Computed values

When Fe<sub>3</sub>Co<sub>2</sub>Pt<sub>6</sub>Ni (Amm2, orthorhombic) is calculated with EAM (force field), the shear modulus (Hill average) is 58.92 GPa, the Young's modulus (Hill average) is 162.3 GPa, the Poisson's ratio (Hill average) is 0.377, the longitudinal speed of sound in a polycrystal is 4.267 km/s, the transverse speed of sound in a polycrystal is 1.897 km/s and the elastic Debye temperature is 272.4 K.